1. amorphous Zn0.62In0.2Ga0.13Sn0.05O1.215: r2SCAN+rVV10 (remark: a learned potential made the glass; this method failed its lab check; its conductivities tend to be low) Allen-Feldman thermal conductivity at 600 K 0.870 W/(m·K)
2. amorphous Sn0.43In0.33Ga0.24Ox: r2SCAN+rVV10 (remark: a learned potential made the glass; this method failed its lab check; its conductivities tend to be low) Allen-Feldman thermal conductivity at 100 K 0.444 W/(m·K), Allen-Feldman thermal conductivity at 150 K 0.593 W/(m·K), Allen-Feldman thermal conductivity at 200 K 0.697 W/(m·K), Allen-Feldman thermal conductivity at 250 K 0.769 W/(m·K), Allen-Feldman thermal conductivity at 400 K 0.882 W/(m·K), Allen-Feldman thermal conductivity at 500 K 0.916 W/(m·K)